Computed values

HSE06 on r2SCAN geometries gives an H atom (of a hydroxyl; nearest O at 0.975 and 1.92 Å; its O has Zn at 2.01 Å (which has 4 O), Zn at 2.06 Å (5 O), In at 2.45 Å (6 O)) at interstitial H (charge -1; as a hydroxyl; nearest metals Ga at 2.4 Å, Zn at 2.5 Å, Zn at 2.5 Å, In at 2.6 Å and In at 3.1 Å) in reduced-density amorphous InGaZnO4 (ρ = 5.24 g cm⁻³) (remark: such values missed their lab check, which had only other elements; a learned potential made the glass; metals trap two of the electrons, and in HSE06 such forms are almost never as stable as charge +1; includes a lasting rearrangement of the glass) a C_Q (e²qQ/h) of ²H of 0.260 MHz and an asymmetry ηQ of the quadrupole coupling tensor of 0.03.
harmonic transition-state theory on RPBE//rev-vdW-DF2 predicts that the elementary step CH3CH(CH3)CH2CH(CH3)CH3* + * → CH3CH(CH3)CH2C(CH3)CH3* + H* on Ru(10-15) (remark: the reactant is unbound in this method, so this means little) has a base-10 logarithm of the forward reaction rate constant in s⁻¹ at 200 °C of 5.0, a base-10 logarithm of the forward reaction rate constant in s⁻¹ at 300 °C of 6.4 and a base-10 logarithm of the forward reaction rate constant in s⁻¹ at 400 °C of 7.3.